Computed values

clean m-HfO2(-111), surface Hf atom (bonded to 6 O, and to N of the adsorbate; 0.9 Å below the adsorbate-free surface's top heavy atom) beside reacted SiMe2(NMe2)2 (split into C4H12NSi (on Hf and O) and C2H6N (on Hf)), coverage 0.76 × 10¹⁴ cm⁻²
functional: HSE06 ΔSCF on r²SCAN+rVV10 geometries
remark: its lab check passed, but had no case like this; its calibration, in a metal, may not carry over; other products may be lower; less sure for a transition metal in a compound
Hf 4f7/2 binding energy (referenced to the vacuum level of the adsorbate-free surface, calibrated to one measured line): 21.85 eV